Computed values

1. orthorhombic AgPuS4Sc (Imma): r2SCAN meta-GGA distance to the next valence band of its spin 0.22 eV
2. orthorhombic BiMnS5Sr2 (Cmc2_1): r2SCAN meta-GGA distance to the next valence band of its spin 0.00 eV
3. monoclinic Ba4LaO12Ru3 (Cm): r2SCAN meta-GGA distance to the next valence band of its spin 0.24 eV
4. monoclinic BaCaCuF7 (P2_1/c): r2SCAN meta-GGA distance to the next valence band of its spin 0.00 eV
5. MnV2O6 (P-31m): r2SCAN+U distance to the next valence band of its spin 0.00 eV
6. monoclinic Be2Br6Co (C2/c): r2SCAN+U+rVV10 distance to the next valence band of its spin 0.08 eV
7. monoclinic BaNpO8P2 (C2/c): r2SCAN meta-GGA distance to the next valence band of its spin 0.00 eV
8. Ba4Gd2Cd3S10 (Cmc21): r2SCAN+rVV10 distance to the next valence band of its spin 0.00 eV
9. orthorhombic As2FeK3 (Ibam): r2SCAN+rVV10 distance to the next valence band of its spin 0.00 eV
10. FePtPaO6 (P-31c): r2SCAN+U distance to the next valence band of its spin 0.02 eV
11. Li2PbNiO4 (Imma): r2SCAN+U distance to the next valence band of its spin 0.13 eV
12. monoclinic Sr2Te6Tl3U (C2/m): r2SCAN+rVV10 distance to the next valence band of its spin 0.23 eV
13. trigonal LiMnNaSe2 (P3m1): r2SCAN meta-GGA distance to the next valence band of its spin 0.01 eV
14. orthorhombic BaCrO4Y (Pnma): r2SCAN+U distance to the next valence band of its spin 0.00 eV
15. trigonal CsEuO8S2 (P-3): r2SCAN meta-GGA distance to the next valence band of its spin 0.00 eV, distance to the valence top of the other spin 0.25 eV
16. monoclinic Na2PuS4Sb (P2/m): r2SCAN meta-GGA distance to the next valence band of its spin 0.00 eV
17. monoclinic CeClO3Ti (C2/m): r2SCAN+U distance to the next valence band of its spin 0.00 eV, distance to the valence top of the other spin 2.87 eV
18. triclinic LiNa3O5Ru (P-1): r2SCAN meta-GGA distance to the next valence band of its spin 0.03 eV
19. cubic Co2MnS4 (Fd-3m): r2SCAN meta-GGA distance to the next valence band of its spin 0.00 eV
20. trigonal CaCl6NaRu (P-31c): r2SCAN+rVV10 distance to the next valence band of its spin 0.00 eV
21. monoclinic CaCuSiO4·H2O (P2_1/c): r2SCAN meta-GGA distance to the next valence band of its spin 0.00 eV
22. monoclinic MnO6Sc2Ti (P2_1/c): r2SCAN+U distance to the next valence band of its spin 0.00 eV
23. rhombohedral CrNa4S8Y3 (R-3m): r2SCAN meta-GGA distance to the next valence band of its spin 0.00 eV
24. SrCoNbO5 (C2/c): r2SCAN+U distance to the next valence band of its spin 0.00 eV